DFT results

We ran DFT (r2SCAN) on Al₂Ag₇ (space group P-3m1, no. 164) and found that its D(E) averaged from about 0.2 eV below to about 0.2 eV above E_F is 0.270 states/eV per atom.
When FeHfSb (space group P6₃mc, no. 186) is calculated with DFT-PBEsol, the D(E) averaged from about 0.2 eV below to about 0.2 eV above E_F is 0.707 states/eV per atom, the spin polarisation in the vicinity of the Fermi level is -76.67 %, the largest local spin magnetic moment μ_spin is 0.961 μ_B, the MAE (positive for easy axis) is -0.042 meV per atom, the magneto-crystalline anisotropy energy (MAE) per volume (positive values favour an easy axis) is -0.390 MJ/m³ and the orbital magnetic moment of the most magnetic element is 0.047 μ_B.
When VMnSe₃ (space group P2₁/m, no. 11) (under biaxial strain of +0.75% in the (001) plane) is calculated with DFT (LDA), the D(E) averaged from about 0.2 eV below to about 0.2 eV above E_F is 0.731 states/eV per atom and the largest local spin magnetic moment μ_spin is 3.306 μ_B.
We ran DFT (r2SCAN) on HfZrIr6B (space group F-43m) (-1.5% biaxial strain in the (001) plane) and found that its D(E) averaged from about 0.2 eV below to about 0.2 eV above E_F is 0.357 states/eV per atom, its strain energy per atom is 11.78 meV per atom and its average in-plane normal stress (+ tensile, − compressive) is -8.817 GPa.
When AlHf₂O (space group P6₃/mmc, no. 194) is calculated with WC, the D(E) averaged from about 0.2 eV below to about 0.2 eV above E_F is 0.539 states/eV per atom, the G_VRH is 88.82 GPa, the VRH-averaged elastic modulus E is 224.6 GPa, the C11 is 272.6 GPa, the C12 is 79.85 GPa and the C13 is 122.3 GPa.
We ran DFT (LDA) on Al₃Mo₂ (space group I4/mmm, no. 139) (under biaxial strain of -1.2% in the (001) plane) and found that its D(E) averaged from about 0.2 eV below to about 0.2 eV above E_F is 0.549 states/eV per atom.
We ran HSE12s+SOC on Hf2Ge (space group I4/mcm) (+1% uniaxial strain along [001]) (remark: doubtful) and found that its D(E) averaged from about 0.2 eV below to about 0.2 eV above E_F is 0.371 states/eV per atom.
We ran MS0 on SnFeY (space group P4/nmm, no. 129) (with the lattice vectors of YFeGe) (remark: doubtful: the cells may be in different spin or electronic states, so their differences needn't come from the stated change) and found that its D(E) averaged from about 0.2 eV below to about 0.2 eV above E_F is 0.611 states/eV per atom.